Computed values

CoSi₂ (space group Fm3̄m, no. 225), isolated [110] wire in vacuum, 0.62 nm in diameter,, 9 atoms per unit cell, composition Co₃Si₆, T = 300 K, transport along the wire axis; RPBE on rescaled r2SCAN geometries (remark: not checked against measurements; functionals differ widely on its moments; the k-mesh may miscount a channel); ballistic Landauer conductance 2.91 G₀; Sharvin conductance per unit cross section G_Sh/A 0.732 ×10¹⁵ S/m²; Sharvin conductance per unit area relative to the bulk value 0.935; conductivity normalised by its bulk value at the same constant τ 0.557; majority-spin fraction of the ballistic conductance 56 %
gas-phase ion-pair formation e⁻ + Ni(allyl)2 → Ni(allyl)⁺ + allyl⁻ + e⁻; ωB97M-V//ωB97X-D3(BJ) (remark: not checked against measurements); 0 K thermochemical threshold energy 9.50 eV
Mg2Ru5B4 (space group Pbam), r2SCAN structure, axes c < a < b; HSE06; mean Fermi velocity v_F 5.10 ×10⁵ m/s
bare Ru(0001), (diisopropylamino)silane adsorbed on a full inhibitor layer of butanethiol (bound by BuSH → C4H9S* + ½ H2; 5.7 per nm²), 1.57 nm² cell; optB88-vdW//r2SCAN+rVV10 (remark: not checked against measurements); molecular E_ads, negative for exothermic adsorption -0.52 eV
amorphous In-Ga-Zn oxide (In:Ga:Zn = 3:1:2), Ga atom (bonded to 5 O at 1.90 to 2.02 Å), defect-free, quenched sample 2; LAK on r2SCAN geometries (remark: such values missed their lab check; a learned potential made the glass); C_Q (e²qQ/h) of ⁷¹Ga 12.7 MHz
m-ZrO₂(1̄11) hydroxylated with 4.5 bridging OH nm⁻², MoO2Cl2 adsorbed on a full inhibitor layer of butanal (bound by butanal + H* → C4H9O*; 3.0 per nm²), lateral cell area: 1.33 nm²; transition-state theory on rev-vdW-DF2//r2SCAN+rVV10 (remark: not checked against measurements; it binds more strongly between the inhibitors; rates may be too high at low temperature; with estimated vibrations); Arrhenius activation energy E_a,des for desorption of the intact molecule, T = 400 °C 1.06 eV; log10 of the first-order rate constant for molecular desorption in s⁻¹ at 250 °C 8.4; log10 of the first-order rate constant for molecular desorption in s⁻¹ at 400 °C 10.7; log10 of the first-order rate constant for molecular desorption in s⁻¹ at 550 °C 12.1
HfI₄ + HCl → HfClI₃ + HI (gas-phase protonolysis); PBE0-D3(BJ)//ωB97X-D3(BJ) (remark: the same calculation in ωB97M-V missed its lab check on transition metals' reaction enthalpies); molar reaction enthalpy Δ_rH at T = 298 K -12.2 kJ mol⁻¹
amorphous In-Ga-Zn oxide (In:Ga:Zn = 2:1:2), O atom (neighbours Ga at 1.83 Å (which has 4 O), Ga at 1.95 Å (5 O), In at 2.21 Å (6 O); 3.92 Å from the defect) at an O vacancy (charge 0; the missing O was bonded to 2 In, 1 Ga and 1 Zn; nearest metals Zn at 1.5 Å, In at 1.9 Å, Ga at 2.5 Å, In at 2.6 Å and Zn at 3.1 Å); LAK with a full core hole on r2SCAN geometries (remark: such values missed their lab check; a learned potential made the glass); defect-induced shift of the same atom's O K-edge onset -0.24 eV; defect-induced shift of the same atom's O K-edge absorption centroid 0.07 eV
gas-phase oxygen transfer Ir(C2H4)Cp + N2O → IrO(C2H4)Cp + N2; PW6B95-D3(BJ)//ωB97X-D3(BJ) (remark: the same calculation in ωB97M-V missed its lab check on transition metals' reaction enthalpies); molar reaction enthalpy Δ_rH at T = 298 K -190.8 kJ mol⁻¹
bare (110) face of molybdenum, reaction MoOCl4 → MoOCl3* + Cl* at a full inhibitor layer of (dimethylamino)trimethylsilane (bound by SiMe3(NMe2) → SiC5H14N* + ½ H2; 2.0 per nm²), supercell area 1.54 nm², p_gas = 10 Pa; transition-state theory on rev-vdW-DF2//r2SCAN+rVV10 (remark: not checked against measurements; an upper limit; the inhibitors move aside, over an unknown barrier; with estimated vibrations); common logarithm of the net per-site reaction rate in s⁻¹ at 250 °C, competition from other reactions ignored 4.2; common logarithm of the net per-site reaction rate in s⁻¹ at 400 °C, competition from other reactions ignored 4.1; common logarithm of the net per-site reaction rate in s⁻¹ at 550 °C, competition from other reactions ignored 4.1
amorphous Al2O3 with 7.2 OH per nm², reaction O-H* + MoO2Cl2 → O-MoO2Cl* + HCl at a full inhibitor layer of ethanol (bound by EtOH + OH* → C2H5O* + H2O; 5.4 per nm²), less one molecule per cell,, 1.11 nm² cell; HSE06-D3(BJ)//r2SCAN+rVV10 (remark: not checked against measurements; one patch of a glass that a learned potential made; the slab has a lower form); transition-state energy relative to the separated reactants -0.50 eV; activation barrier from the adsorbed state 0.44 eV; reaction energy to the adsorbed products, relative to the separated reactants -0.54 eV; reaction energy between isolated reactants and isolated products -0.52 eV
gaseous Ir(C4H6), name: (butadiene)iridium; ωB97M-V//ωB97X-D3(BJ); ΔE_relax (cation, neutral geometry → cation geometry) -0.25 eV; anion energy change on optimisation from the neutral molecule's geometry -0.55 eV
LuRhSn (space group P-62m), r2SCAN structure; r2SCAN; mean Fermi velocity v_F 4.86 ×10⁵ m/s
fragmentation pathway [SiF₂Cl]⁺ → SiFCl + [F]⁺ (gas phase); ωB97M-V//ωB97X-D3(BJ) (remark: not checked against measurements); reaction energy for dissociation at 0 K 13.37 eV
the aqueous cleavage of the Si-N bond of SiF3-NHSiH3 (a cluster model of silicon nitride) by H3PO4, 3 further explicit waters, etchant at 1 mol/L, associative path; LC-ωPBE-D3(BJ)/SMD//B3LYP-D4 (remark: this method missed its lab check; ωB97M-V's Si-N barriers are far below those from measured etch rates); largest free energy barrier at 25 °C measured from the reactants or any preceding minimum 47.2 kJ mol⁻¹; log10 of the pseudo-first-order Eyring rate constant per bond in s⁻¹ at 25 °C and 1 mol/L etchant 4.5
a-Ga₂O₃, Ga atom (bonded to 4 O; to 5 O without the defect; 3.52 Å from the defect) at an O vacancy (charge 0; the missing O was bonded to 2 Ga; nearest metals Ga at 1.3 Å, Ga at 1.6 Å, Ga at 3.0 Å, Ga at 3.5 Å and Ga at 3.7 Å); r2SCAN (remark: such values missed their lab check; a learned potential made the glass; includes a lasting rearrangement of the glass); C_Q (e²qQ/h) of ⁷¹Ga 16.1 MHz; quadrupole asymmetry parameter η 0.13
VSi2 (space group P6222), H migration by the interstitial mechanism; r2SCAN+rVV10 on rescaled r2SCAN geometries (remark: not checked against measurements); activation energy for migration along [001] neglecting zero-point energy 0.42 eV; ZPE-corrected migration barrier in the [001] direction (ZPE from r2SCAN) 0.38 eV
molecule of N₂ occupying an interstice in an amorphous oxide of In and Ga in the atomic ratio 1:2, average over void-adjacent sites, E_F = E_C, referenced to gas-phase N₂; HSE06 (relaxed in HSE06) (remark: a learned potential made the glass; not checked against measurements; without dispersion); formation energy of the defect in the 0 charge state 1.89 eV
reaction Ni(dmap)2* → Ni(CH3N(CH3)CHCH(CH3)O)(dmap)* + H* on Ni/Si-terminated NiSi(111) precovered with 2.6 Si per nm², 1.54 nm² cell, dmap: 1-dimethylamino-2-propoxide; optB88-vdW//rev-vdW-DF2 (remark: the same calculation in rev-vdW-DF2 missed its lab check on clean surfaces' barriers); activation barrier relative to the adsorbed reactant 2.24 eV; E_TS relative to the gas-phase reactant 0.20 eV
isolated neutral Br–Ta atom pair, energies in the center-of-mass system, collision at zero impact parameter, lowest state found; scalar-relativistic MP2 (remark: not checked against measurements; lacks spin-orbit coupling, which matters here; less sure, as one determinant describes the pair poorly); minimum internuclear distance at a collision energy of 1 eV 1.847 Å; minimum internuclear distance at a collision energy of 3 eV 1.779 Å; minimum internuclear distance at a collision energy of 10 eV 1.629 Å
gaseous GeCl2(OEt), name: dichloro(ethoxo)germanium; binary-encounter-Bethe (BEB) theory on Hartree-Fock orbitals with an ωB97M-V threshold (remark: not checked against measurements); Maxwellian-averaged ionization rate coefficient at an electron temperature of 2 eV 2.5e-16 m³/s; Maxwellian-averaged ionization rate coefficient at an electron temperature of 3 eV 2.3e-15 m³/s; Maxwellian-averaged ionization rate coefficient at an electron temperature of 5 eV 1.7e-14 m³/s; Maxwellian-averaged ionization rate coefficient at an electron temperature of 10 eV 9.7e-14 m³/s
α-quartz SiO₂(0001) surface at a geminal hydroxyl coverage of 9.7 nm⁻², surface O atom (bonded to H and Si, and to Hf of the adsorbate; donating an H bond to O; 0.1 Å above the adsorbate-free surface's top heavy atom) beside the adsorbed product of the step O-H* + HfCl4 → O-HfCl3* + HCl, 0.70 nm⁻² coverage; HSE06 ΔSCF on r2SCAN+rVV10 geometries (remark: its lab check passed, but had no case like this; the product may have lower forms); O 1s XPS binding energy referred to the vacuum level of the surface before adsorption and calibrated to a single measured peak 539.09 eV; O 1s binding energy shift relative to the substrate peak 1.11 eV
clean (110) surface of GaAs, reaction Si (adatom) + Ga (top layer) → Si (top layer) + Ga (adatom) (an adatom's exchange into the top layer), 1.35 nm² slab cell; r2SCAN+rVV10 (remark: not checked against measurements); activation energy 0.86 eV; reverse activation energy 1.53 eV
4H-SiC, C self-interstitial, 4H polytype, charge state -1, point group Cs; RPBE at r2SCAN's lattice; C-C bond distance at the defect site 1.431 Å
the gas-phase dissociative electron attachment e⁻ + n-C6H14 → CH3CHCH2CH2CH2CH3 + H⁻, parent molecule: hexane; r2SCAN-D4//ωB97X-D3(BJ) (remark: not checked against measurements); 0 K thermochemical threshold energy 3.23 eV
otherwise H-passivated Si(110) surface, reaction GeH3CH3(g) → GeH2CH3* + H* (dissociative adsorption) at two bonded surface atoms (bare Si and bare Si), 1.25 nm² slab cell; transition-state theory on rev-vdW-DF2//r2SCAN+rVV10 (remark: r2SCAN+rVV10 missed its lab check on barriers); log₁₀ of the rate of crossing the barrier from the gas, per free site, in s⁻¹, at p = 1 Torr and T = 400 °C 1.6; log₁₀ of the rate of crossing the barrier from the gas, per free site, in s⁻¹, at p = 1 Torr and T = 600 °C 1.7; log₁₀ of the rate of crossing the barrier from the gas, per free site, in s⁻¹, at p = 1 Torr and T = 800 °C 1.7; log₁₀ of the rate of crossing the barrier from the gas, per free site, in s⁻¹, at p = 1 Torr and T = 1000 °C 1.8; log10 of the rate constant in s⁻¹ from the adsorbed state at 400 °C 9.2; log10 of the rate constant in s⁻¹ from the adsorbed state at 600 °C 10.0
Pt2CdZn (space group P4/mmm); r2SCAN + Boltzmann transport (remark: this method missed its lab check); electron mean free path λ along a at 295 K, from the ρλ product and the phonon-limited resistivity 33.4 nm; EMFP at 295 K, ∥ c (ρλ product / phonon-limited resistivity) 35.9 nm; current-weighted electron MFP along a at 295 K 36.0 nm; c-axis electron mean free path at 295 K (current-weighted average) 37.9 nm
adlayer of OH on the Si termination of TaSi₂(101̄2), simulation cell of 1.53 nm² in the surface plane; rev-vdW-DF2; surface work function at 0.7 adsorbates/nm² 4.72 eV; average Bader charge per adsorbate at a coverage of 0.7 nm⁻² -0.79 e; surface work function at 2.0 adsorbates/nm² 4.37 eV; average Bader charge per adsorbate at a coverage of 2.0 nm⁻² -0.80 e
dissociative electron ionisation of an isolated CHF₂OCH₃ molecule into CH₃OCF₂⁺, atomic hydrogen and 2 outgoing electrons, parent molecule: difluoromethyl methyl ether; CCSD(T)//ωB97X-D3(BJ); 0 K thermochemical threshold energy 11.63 eV
amorphous In-Ga-Zn oxide (In:Ga:Zn = 1:3:2), In atom (bonded to 5 O; 3.99 Å from the defect) (the lower in shift of 2 such) at an O vacancy (charge +2; the missing O was bonded to 2 In, 1 Ga and 1 Zn; nearest metals Ga at 2.1 Å, In at 2.3 Å, Zn at 2.5 Å, In at 2.7 Å and Ga at 3.6 Å); r2SCAN (remark: not checked against measurements; a learned potential made the glass; includes a lasting rearrangement of the glass; without the cell's charged background, about 0.2 eV higher per unit of positive charge; with the core hole its sign may differ); In 1s binding energy shift in the initial-state approximation, relative to the In mean in the pristine film 0.24 eV; ΔE_B(In 1s, initial state) with respect to the same site in the defect-free cell 0.16 eV
vacancy-compensated Gd-doped Hf₀.₅Zr₀.₅O₂ in the antipolar Pbca structure, 6.25% Gd on cation sites, 1.56% V_O on O sites, on a (001) polar-phase template at 0% epitaxial strain, in its own energetically favored orientation, one Hf₁₅Zr₁₅Gd₂O₆₃ quasirandom configuration; LDA (remark: not checked against measurements); total energy difference with respect to the Pca2_1 ferroelectric film -10.1 meV per formula unit
bare TiO₂ anatase (101) surface, surface Ti atom (bonded to 5 O, and to F of the adsorbate; 0.7 Å below the adsorbate-free surface's top heavy atom; one of 2 alike) beside reacted MoF6 (split into F5Mo (on O and Ti) and F (on Ti)), 0.86 nm⁻² coverage; HSE06 ΔSCF on r2SCAN+rVV10 geometries (remark: its lab check passed, but had no case like this; its calibration, in a metal, may not carry over; other products may be lower; less sure for a transition metal in a compound); Ti 2p3/2 XPS binding energy referred to the vacuum level of the surface before adsorption and calibrated to a single measured peak 463.63 eV